First-principles data

hydroxylated monoclinic HfO2(-111) surface (2.3 terminal OH/nm², 2.3 bridging OH/nm²), F atom (bonded to Ta; accepting an H bond from O; one of 3 alike) of intact adsorbed TaF5, coverage 0.76 per nm²
functional: PBEsol ΔSCF on r2SCAN+rVV10 geometries
remark: its lab check passed, but had no case like this; partly dissociated, with a bond stretched by over 18%; a bond of the surface opens
core-level F 1s binding energy (from the vacuum level of the adsorbate-free surface, calibrated to one measured line): 690.10 eV

fluorinated α-Al2O3(1-102) slab with 8.2 terminal plus 8.2 bridging F/nm², surface F atom (bonded to Al, and to Hf of the adsorbate; 0.1 Å below the adsorbate-free surface's top heavy atom; F-Al 1.75 Å, F-adsorbate Hf 2.12 Å) beside reacted HfCl4 (split into Cl3Hf (on F) and Cl (on Al)), coverage 0.82 per nm²
functional: r2SCAN ΔSCF on r2SCAN+rVV10 geometries
remark: its lab check passed, but had no case like this; the surface is metastable, as it has a lower form; other products may be lower
core-level F 1s binding energy (from the vacuum level of the adsorbate-free surface, calibrated to one measured line): 695.90 eV

pristine W(110), F atom (bonded to W; F-W 1.84 Å; one of 2 alike) of intact adsorbed WF6, coverage 0.88 per nm²
functional: r2SCAN ΔSCF on r2SCAN+rVV10 geometries
remark: its lab check passed, but had no case like this; at best metastable, as a reacted form is lower
core-level F 1s binding energy (from the Fermi level, calibrated to one measured line): 684.71 eV

a-SiO2/a-InGaZnO4 stack, added F atom (bonded to 1 Ga at 1.97 Å, 1 Zn at 2.14 Å and 1 In at 2.21 Å; 3.0 Å into the amorphous InGaZnO4 from the interface) at an O vacancy with added H and F (charge +2; 2.9 Å into the amorphous InGaZnO4 from the interface) in a stack
functional: r2SCAN ΔSCF on HSE06 geometries
remark: atoms' shifts narrowly missed their lab check; one small model of the interface; includes a wider rearrangement of the stack
core-level F 1s binding energy (from the valence band maximum of amorphous InGaZnO4, calibrated to one measured line): 684.08 eV

chlorine-passivated Si(111) surface with one Cl per outermost Si atom, F atom (bonded to Si of the surface; F-surface Si 1.64 Å) of reacted XeF2 (split into Xe (with no bond to the surface) and 2 × F (on Si)), coverage 0.87 per nm²
functional: r2SCAN ΔSCF on r2SCAN+rVV10 geometries
remark: its lab check passed, but had no case like this; other products may be lower
core-level F 1s binding energy (from the vacuum level of the adsorbate-free surface, calibrated to one measured line): 691.60 eV

adsorbate-free wurtzite-type ZnO(10-10), F atom (in ClF2; bonded to Cl, and to Zn of the surface) of reacted ClF3 (split into ClF2 (on O and Zn) and F (on Zn)), coverage 0.75 per nm²
functional: r2SCAN ΔSCF on r2SCAN+rVV10 geometries
remark: its lab check passed, but had no case like this; other products may be lower; less sure, as electrons probably drifted into a level that the hole pulls down
core-level F 1s binding energy (from the vacuum level of the adsorbate-free surface, calibrated to one measured line): 689.83 eV

clean GaN(10-10), F atom (bonded to Xe) of intact adsorbed XeF2, coverage 1.01 per nm²
functional: PBEsol ΔSCF on r2SCAN+rVV10 geometries
remark: its lab check passed, but had no case like this; at best metastable, as a reacted form is lower; less sure, as electrons probably drifted into a level that the hole pulls down
core-level F 1s binding energy (from the vacuum level of the adsorbate-free surface, calibrated to one measured line): 688.29 eV

a-InGaZnO4 (6.9 OH/nm²), F atom (in a molecule with no bond to the surface; bonded to Xe; accepting an H bond from O; one of 2 alike) of intact adsorbed XeF2, coverage 0.86 per nm²
functional: HSE06 ΔSCF on r2SCAN+rVV10 geometries
remark: its lab check passed, but had no case like this; one small patch, and a learned potential made the glass; the surface is metastable, as it has a lower form; at best metastable, as a reacted form is lower; less sure, as electrons probably drifted into a level that the hole pulls down; a charge-transfer final state, so the main line may lie higher
core-level F 1s binding energy (from the vacuum level of the adsorbate-free surface, calibrated to one measured line): 690.03 eV

NH2/NH-terminated β-Si3N4(10-10) with 4.5 NH2 nm⁻² and 4.5 NH nm⁻², F atom (bonded to W; one of 6 alike) of intact adsorbed WF6, coverage 0.76 per nm²
functional: HSE06 ΔSCF on r2SCAN+rVV10 geometries
remark: its lab check passed, but had no case like this; a bond of the surface opens; less sure, as electrons probably drifted into a level that the hole pulls down
core-level F 1s binding energy (from the vacuum level of the adsorbate-free surface, calibrated to one measured line): 688.89 eV

p(2×2)-O/Ir(111) (0.25 ML, fcc hollow), F atom (bonded to Ta; F-Ta 1.88 Å) of intact adsorbed TaF5, coverage 0.98 per nm²
functional: RPBE ΔSCF on r2SCAN+rVV10 geometries
remark: its lab check passed, but had no case like this; a bond of the surface opens
core-level F 1s binding energy (from the Fermi level, calibrated to one measured line): 683.57 eV

SiO2(101) (α-cristobalite, OSiMe3: 2.4 nm⁻², OH: 2.4 nm⁻²), F atom (bonded to Si; one of 2 alike) of intact adsorbed SiF2, coverage 0.61 per nm²
functional: r2SCAN ΔSCF on r2SCAN+rVV10 geometries
remark: its lab check passed, but had no case like this; one of several forms of this termination; at best metastable, as a reacted form is lower
core-level F 1s binding energy (from the vacuum level of the adsorbate-free surface, calibrated to one measured line): 690.68 eV

bare Ge(100), with buckled dimers (p(2×2)), F atom (bonded to C; one of 6 alike) of intact adsorbed hexafluoroacetylacetone (enol), coverage 0.78 per nm²
functional: r2SCAN ΔSCF on r2SCAN+rVV10 geometries
remark: its lab check passed, but had no case like this
core-level F 1s binding energy (from the vacuum level of the adsorbate-free surface, calibrated to one measured line): 692.26 eV